Calculated properties

Pb₃Ti₂SnO₉ (Cm, monoclinic) | HSE | computed smallest direct gap: 3.972 eV
Y₃ScCu₄ (Im3̄m, cubic), (111)-plane biaxial strain: +0.5% | GGA-PBE | volume: 20.3 Å³/atom